Calculated properties

| crystal | system | method | remark | result |
|---|---|---|---|---|
| organosilicate glass (SiCOH) in porous form (methyl:Si = 2:3, cell formula Si27C18O45H54) | reaction Si-O + CH3OH → Si-OCH3 + H-O of one molecule with one Si-O bond, reaction product for one scissile bond of 1.64 Å, chosen for a low-energy TS, Si under attack linked to 3 O and 1 C, leaving-group O linked to 2 Si at 128° to that bond | r²SCAN+rVV10 | the glass is a bond-switching model | distance from the attacked Si to the leaving O 3.33 Å; distance from the attacked Si to the molecule's O 1.65 Å; distance from the molecule's O to the transferred H 1.68 Å; distance from the leaving O to the transferred H 0.98 Å |
| BSG dielectric containing four boron atoms per 15 silicon atoms (represented by Si30B8O72) | reaction Si-O + HCl → Si-Cl + H-O of one molecule with one Si-O bond, in the reactant complex for cleavage of one typical Si–O bond (length 1.61 Å, Si–O–Si angle 144°, Si center bound to 4 O, departing O to 2 Si) | r²SCAN+rVV10 | the glass is a bond-switching model | distance from the attacked Si to the leaving O 1.61 Å; distance from the attacked Si to the molecule's Cl 3.97 Å; distance from the molecule's Cl to the transferred H 1.29 Å; distance from the leaving O to the transferred H 3.64 Å |
| TiSi2O6 (amorphous) | reaction Si-O + NH3 → Si-NH2 + H-O of one molecule with one Si-O bond, in the reactant complex for cleavage of one typical Si–O bond (length 1.61 Å, Si–O–Si angle 134°, Si center bound to 4 O, departing O to 2 Si) | r²SCAN+rVV10 | a learned potential made the glass; other bonds change too | distance from the attacked Si to the leaving O 1.62 Å; distance from the attacked Si to the molecule's N 3.34 Å; distance from the molecule's N to the transferred H 1.03 Å; distance from the leaving O to the transferred H 3.97 Å |
| amorphous SiO2 with one OH group per six Si atoms (Si36O75H6 model) | reaction Si-O + H2S → Si-SH + H-O of one molecule with one Si-O bond, molecule alongside, prior to cleavage of one 1.63 Å bond chosen for its low-lying saddle point, between the attacked Si (bonded to 4 O) and the leaving O (bonded to 2 Si, angle at O 136°) | r²SCAN+rVV10 | the glass is a bond-switching model | distance from the attacked Si to the leaving O 1.63 Å; distance from the attacked Si to the molecule's S 4.28 Å; distance from the molecule's S to the transferred H 1.34 Å; distance from the leaving O to the transferred H 2.71 Å |
| BPSG oxide with atomic ratios B/Si = 3/14 and P/Si = 2/14 (simulation cell Si28B6P4O75) | reaction Si-O + CH3OH → Si-OCH3 + H-O of one molecule with one Si-O bond, at one 1.64 Å bond picked for a low product, with the attacked Si bonded to 4 O, and the leaving O to 1 P and 1 Si at an angle of 137° to the bond, with the molecule beside it, before it reacts | r²SCAN+rVV10 | the glass is a bond-switching model | distance from the attacked Si to the leaving O 1.63 Å; distance from the attacked Si to the molecule's O 5.04 Å; distance from the molecule's O to the transferred H 0.97 Å; distance from the leaving O to the transferred H 3.85 Å |
| La2Si2O7 (amorphous) | reaction Si-O + NH3 → Si-NH2 + H-O of one molecule with one Si-O bond, in the product, for one typical 1.71 Å Si–O bond, with the attacked Si bonded to 4 O and the leaving O to 2 Si and 1 La at 88° and 127° to the bond | r²SCAN+rVV10 | a learned potential made the glass; other bonds change too | distance from the attacked Si to the leaving O 2.99 Å; distance from the attacked Si to the molecule's N 1.79 Å; distance from the molecule's N to the transferred H 3.56 Å; distance from the leaving O to the transferred H 1.05 Å |